Computed values

## C2H9Cl2NNiO4 (space group P21)
r2SCAN+U+rVV10 results
magnetization: 0.13 T

## Mn3Sb(PO4)4 (space group Cm, No. 8)
r2SCAN+U results
V/N: 12.2 Å³ per atom

## CrPa(AsO4)2 (space group Cm, No. 8)
r2SCAN+U results
magnetization: 0.22 T
spin polarization at the Fermi level: -36 %

## MgIr (space group Cmmm, No. 65)
DFT-r2SCAN results
ε2 at 3 eV excluding the intraband (Drude) term: 12
ε2 at 5 eV excluding the intraband (Drude) term: 8.4

## barite-type BaSeO4
DFT-r2SCAN results
band gap pressure coefficient: 45.2 meV/GPa
calculated dE_g/d ln V: -2.32 eV
calculated change in the smallest direct energy gap per unit volumetric strain: -2.03 eV
hydrostatic bulk modulus: 51.3 GPa

## La4Al5Br2 (space group Cmmm, No. 65)
DFT-r2SCAN results
average interband ε₂ between 800 and 2500 nm: 23

## BaCaSi (space group Pnma, No. 62)
DFT-r2SCAN results
electron mass parallel to the b-axis: 0.21 m_e
me*[001]: 0.46 m_e
electron m* (∥ a): 0.58 m_e

## SrMgSn (space group P4/nmm)
DFT-r2SCAN results
Vzz(Sr): 2.21 ×10²¹ V/m²
asymmetry parameter of the electric field gradient at Sr: 0.00
Sr quadrupolar coupling constant CQ (absolute value): 16.3 MHz
highest NQR transition frequency for Sr: 2.71 MHz
Vzz(Mg): -0.23 ×10²¹ V/m²
asymmetry parameter of the electric field gradient at Mg: 0.00

## LiPaNi4 (space group F-43m, No. 216)
DFT-r2SCAN results
small-sphere absorption in water over the 400–700 nm range: 12 μm²/μm³
small-sphere absorption in water over the 700–1350 nm range: 3.9 μm²/μm³

## Sr2Ag6Zn (space group P-3m1, No. 164)
DFT-r2SCAN results
Vzz(Zn): -0.75 ×10²¹ V/m²
asymmetry parameter of the electric field gradient at Zn: 0.00
Zn quadrupolar coupling constant CQ (absolute value): 2.21 MHz
highest NQR transition frequency for Zn: 0.664 MHz

## RaSr3Br8 (space group I4/mmm, No. 139)
r2SCAN+rVV10 results
effective mass of electrons: 0.37 m_e

## SrVTeO6 (space group P312)
DFT-r2SCAN results
largest sphere-integrated spin magnetic moment: 0.78 Bohr magnetons